interstitial O atom in the vicinity of the a-Al2O3/a-InGaZn4O7 interface, at a depth of 1.4 Å in amorphous Al2O3 from interface 2, first shell of 2 Al + 1 In for defect charge +1 and 2 Al + 1 In for -2
functional: TASK
remark: one site in one model; a metastable level in HSE06; the glass itself may hold the carrier; the defect moves or rebonds away from this site; its depth differs with its charge; the same calculation in HSE06 missed its lab check
E_t − E_v (0/-1), a-InGaZn4O7: 0.70 eV
E_t − E_v (-1/-2), a-InGaZn4O7: 0.25 eV